According to HSE, Na$_{5}$OsO$_{6}$ [C2/m, no. 12] has a theoretical E$_{g}$ (direct) of 1.49 eV.
At the HSE level, MgZnSi$_{2}$O$_{6}$ [C2/c, no. 15] shows a theoretical E$_{g}$ (direct) of 6.21 eV and a theoretical SOC-corrected band gap of 6.01 eV.
At the HSE level, Ba$_{3}$Ca$_{2}$(PO$_{4}$)$_{3}$F [P6$_{3}$/m, no. 176] shows a theoretical E$_{g}$ (direct) of 6.94 eV and a theoretical SOC-corrected band gap of 6.94 eV.
According to r²SCAN, HgGeTeO$_{6}$ [P312, no. 149] has a theoretical E$_{g}$ (direct) of 2.07 eV and a theoretical SOC-corrected band gap of 1.25 eV.
At the HSE level, LaPmO$_{2}$Br$_{2}$ [P4mm, no. 99] (remark: 4f levels left out) shows a theoretical E$_{g}$ (direct) of 5.35 eV.
According to GW (G₀W₀@HSE06), Y$_{2}$V$_{2}$O$_{7}$ [Fd$\bar{3}$m, no. 227] has a theoretical E$_{g}$ (direct) of 2.35 eV, a theoretical SOC-corrected band gap of 2.17 eV, a separation of the spin-resolved valence band edges E$_{v}$↑ and E$_{v}$↓ of 1.26 eV, an energy separation between the spin-up and spin-down conduction band minima of 0.75 eV, a quasi-particle pole strength at the valence band top of 0.74 and a quasiparticle residue at the bottom of the conduction band of 0.75.
According to HSE, BaLaAuTe3 [Cmcm] has a theoretical E$_{g}$ (direct) of 1.69 eV, a theoretical SOC-corrected band gap of 1.17 eV and a theoretical minimum direct band gap with spin-orbit coupling of 1.48 eV.
According to HSE, Pr$_{2}$MoTe$_{4}$O$_{14}$ [P$\bar{1}$, no. 2] (remark: 4f levels left out) has a theoretical E$_{g}$ (direct) of 4.70 eV, a theoretical SOC-corrected band gap of 4.41 eV and a theoretical minimum direct band gap with spin-orbit coupling of 4.67 eV.
At the HSE level, C$_{16}$H$_{22}$F$_{4}$I$_{2}$N$_{2}$ [P$\bar{1}$, no. 2] shows a theoretical E$_{g}$ (direct) of 4.77 eV, a theoretical SOC-corrected band gap of 4.69 eV and a theoretical minimum direct band gap with spin-orbit coupling of 4.73 eV.
According to HSE, CuCmO$_{2}$ [R$\bar{3}$m, no. 166] has a theoretical E$_{g}$ (direct) of 3.92 eV and a theoretical SOC-corrected band gap of 3.47 eV.
According to HSE, BaSe2S [P-421m] has a theoretical E$_{g}$ (direct) of 2.02 eV and a theoretical SOC-corrected band gap of 1.86 eV.
According to HSE, Tc$_{2}$Br$_{3}$F$_{3}$ [P2/c, no. 13] has a theoretical E$_{g}$ (direct) of 2.54 eV.
At the HSE level, LiAgPuO$_{4}$ [Imma, no. 74] shows a theoretical E$_{g}$ (direct) of 1.80 eV.
According to HSE, Cs$_{3}$Hg$_{2}$F$_{7}$ [I4/mmm, no. 139] has a theoretical E$_{g}$ (direct) of 4.74 eV, a theoretical SOC-corrected band gap of 2.98 eV and a theoretical minimum direct band gap with spin-orbit coupling of 4.62 eV.
According to HSE, Sr$_{4}$Ta$_{2}$O$_{9}$ [P$\bar{3}$c1, no. 165] has a theoretical E$_{g}$ (direct) of 5.78 eV, a theoretical SOC-corrected band gap of 5.78 eV and a theoretical minimum direct band gap with spin-orbit coupling of 5.78 eV. Measurements on Sr4Ta2O9 (cubic) find a band gap of 4.81 eV (powder).
According to HSE, Ba$_{4}$BiAsO [I4mm, no. 107] has a theoretical E$_{g}$ (direct) of 1.12 eV, a theoretical SOC-corrected band gap of 0.70 eV and a theoretical minimum direct band gap with spin-orbit coupling of 0.70 eV.
At the HSE level, SrAlOsO$_{6}$ [P312, no. 149] shows a theoretical E$_{g}$ (direct) of 1.56 eV.
According to r²SCAN+rVV10, C9H13NOS2 [P21/m] has a theoretical E$_{g}$ (direct) of 2.98 eV.
According to r²SCAN+rVV10, KAg2ScCl6 [R3] has a theoretical E$_{g}$ (direct) of 2.87 eV.
At the HSE level, PaIrS$_{4}$ [Cccm, no. 66] shows a theoretical E$_{g}$ (direct) of 1.66 eV, a theoretical SOC-corrected band gap of 1.71 eV and a theoretical minimum direct band gap with spin-orbit coupling of 1.73 eV.
According to HSE, Rb$_{2}$PbPuBr$_{8}$ [P2/m, no. 10] has a theoretical E$_{g}$ (direct) of 1.11 eV.
At the HSE level, CsAmTe$_{2}$ [R$\bar{3}$m, no. 166] shows a theoretical E$_{g}$ (direct) of 0.99 eV.
According to HSE, Na3Ca2MoO6 [C2/m] has a theoretical E$_{g}$ (direct) of 2.09 eV.
At the HSE level, KAcS2 [R-3m] shows a theoretical E$_{g}$ (direct) of 3.92 eV, a theoretical SOC-corrected band gap of 3.69 eV and a theoretical minimum direct band gap with spin-orbit coupling of 3.79 eV.
At the HSE level, BaAlOsO$_{6}$ [P312, no. 149] shows a theoretical E$_{g}$ (direct) of 1.87 eV.
According to r²SCAN+U, Mn$_{8}$O$_{13}$F$_{3}$ [Pm, no. 6] has a theoretical E$_{g}$ (direct) of 0.37 eV.
According to HSE, CsAuUS3 [Cmcm] has a theoretical E$_{g}$ (direct) of 2.35 eV.
At the r²SCAN level, LaTbS$_{3}$ [Pnma, no. 62] (remark: 4f levels left out) shows a theoretical E$_{g}$ (direct) of 1.18 eV.
At the HSE level, PbLa$_{2}$S$_{4}$ [I$\bar{4}$2d, no. 122] shows a theoretical E$_{g}$ (direct) of 3.07 eV, a theoretical SOC-corrected band gap of 2.53 eV and a theoretical minimum direct band gap with spin-orbit coupling of 2.80 eV.
At the HSE level, Rb$_{6}$I$_{5}$Br [C2/m, no. 12] shows a theoretical E$_{g}$ (direct) of 4.93 eV, a theoretical SOC-corrected band gap of 4.60 eV and a theoretical minimum direct band gap with spin-orbit coupling of 4.60 eV.
According to HSE, BaNd$_{2}$CoS$_{5}$ [I4/mcm, no. 140] (remark: 4f levels left out) has a theoretical E$_{g}$ (direct) of 2.26 eV.
According to HSE, SiSeS [Cmmm] has a theoretical E$_{g}$ (direct) of 3.07 eV and a theoretical SOC-corrected band gap of 3.04 eV.